Simulation summary

Tl₃Pd₂ (space group P3̄m1), -0.8% biaxial strain in the (10-10) plane; HSE06 hybrid DFT (remark: without LO-TO splitting); top optical phonon: 153 cm-1
rock-salt titanium carbide (space group Fm3̄m), +1.5% uniaxial strain along [110]; PET-OMat-S (machine-learned potential) (remark: without LO-TO splitting); top optical phonon: 472 cm-1